| crystal | symmetry | case | theory | remark | result |
|---|---|---|---|---|---|
| Al<sub>2</sub>Cu | I4/mcm | unsupported (101) film with a thickness of 0.75 nm, made, 12 atomic layers thick, terminated on each side by Al 0.34 Å above the next Cu plane before relaxation, ordered top-side H adsorption at 4.3×10¹⁴ atoms/cm², [1-1-1] transport at 300 K, resolved by projection onto atom-centered spheres | DFT (r2SCAN) | - | ballistic conductance projected onto layer 6 from the top (Al), normalised to the total 5.7 %; ballistic conductance projected onto layer 7 from the top (Al), normalised to the total 5.5 %; ballistic conductance projected onto layer 8 from the top (Cu), normalised to the total 15.1 %; ballistic conductance projected onto layer 9 from the top (Al), normalised to the total 5.4 %; ballistic conductance projected onto layer 10 from the top (Al), normalised to the total 5.7 %; ballistic conductance projected onto layer 11 from the top (Cu), normalised to the total 15.7 % |
| Rh | Fm-3m | unsupported (110) film with a thickness of 0.67 nm, made, 5 monolayers, 300 K, transport along [1-10], projected onto atomic spheres | DFT (r2SCAN) | magnetic here, unlike the bulk, perhaps spuriously; functionals differ widely on its moments | layer-resolved ballistic conductance fraction (layer 1 from the top) 19.8 %; layer-resolved ballistic conductance fraction (layer 2 from the top) 21.5 %; layer-resolved ballistic conductance fraction (layer 3 from the top) 17.5 % |
| NiSi | Pnma | unsupported (001) film with a thickness of 0.84 nm, made, 12 atomic layers thick, terminated on each side by Si 0.59 Å above the next Ni plane before relaxation, ordered top-side H adsorption at 5.9×10¹⁴ atoms/cm², [010] transport at 300 K, resolved by projection onto atom-centered spheres | DFT (r2SCAN) | - | ballistic conductance projected onto the H adsorbate, normalized to the total 0.5 %; ballistic conductance projected onto layer 1 from the top (Si), normalised to the total 4.1 %; ballistic conductance projected onto layer 2 from the top (Ni), normalised to the total 16.8 %; ballistic conductance projected onto layer 3 from the top (Ni), normalised to the total 10.0 %; ballistic conductance projected onto layer 4 from the top (Si), normalised to the total 3.0 %; ballistic conductance projected onto layer 5 from the top (Si), normalised to the total 3.1 % |
| CoSi<sub>2</sub> | Fm-3m | freestanding [100]-oriented nanowire, 1.2 nm in diameter,, longitudinal transport at 300 K, one 48-atom Co<sub>16</sub>Si<sub>32</sub> unit per period, from projections onto atom-centered spheres | DFT (r2SCAN) | magnetic here, unlike the bulk, perhaps spuriously; functionals differ widely on its moments; its moments gain little, and may vanish with more k-points | ballistic conductance projected onto the under-coordinated atoms, normalised to the total 67.0 % |